First-principles data

HSEsol gives SbBi3 in Im-3m a calculated band gap of 0.0 eV. evGW0@r2SCAN predicts that triclinic AlIn2Se3 in P1, No. 1 has a calculated band gap of 2.2 eV. AM05 predicts that trigonal ordered In0.25Al0.75Sb0.25As0.75 in P3m1, No. 156 has a calculated band gap of 0.5 eV. HSE06 predicts that karrooite (MgTi2O5) in Cmcm (+3.6% shear strain between [010] and [100]) has a calculated band gap of 4.4 eV. Experimentally, unstrained MgTi2O5 (pseudobrookite, Cmcm) has a band gap of 3.4 eV. PBEsol gives MgV2P2O10 in C2/m (+2% uniaxial strain along [010], other dimensions held) a calculated band gap of 0.6 eV. rSCAN gives trigonal Hg6STe5 in P3m1, No. 156 a calculated band gap of 0.0 eV. HSE06+D3(BJ) gives 1T-HfTe2 in P-3m1 (+1.2% shear strain between [11-20] and [0001]) a calculated band gap of 0.0 eV. optB88-vdW gives Ti5ZnPb2 in I4/mmm a calculated band gap of 0.0 eV. HSE06 predicts that monoclinic Co3NiAl2 in Cm, No. 8 ((100) plane strained biaxially by +1.6%) has a calculated band gap of 0.0 eV. GW (G0W0 from r2SCAN) gives scheelite calcium tungstate a calculated band gap of 6.3 eV. HSE06 predicts that orthorhombic Bi2Te3 (bismuth telluride) in Fdd2, No. 43 ((100) plane strained biaxially by +2%) has a calculated band gap of 0.7 eV. In the lab, unstrained Bi2Te3 (Sb2Te3 type) shows a band gap of 0.13 eV (single crystal, 290 K, indirect, nearly intrinsic crystal, optical transmission). WC gives Pd2Pb in P63/mmc a calculated band gap of 0.0 eV. PBE0 predicts that alpha-B in R-3m (+2.4% biaxial strain in the (11-20) plane) has a calculated band gap of 2.6 eV. Experiment gives unstrained B (phase not stated) a band gap of 1.55 eV (298 K). LDA gives monoclinic TiCr2S6 in C2/m, No. 12 a calculated band gap of 0.0 eV. PBEsol predicts that orthorhombic Sr2HgAsSb in Cmc21, No. 36 (+1% biaxial strain in (001), no Poisson relaxation) has a calculated band gap of 0.0 eV. HSE06 gives orthorhombic Ti3Ru3IrPt2Sn3 in Imm2, No. 44 (+2.25% uniaxial deformation along [100]) a calculated band gap of 0.0 eV.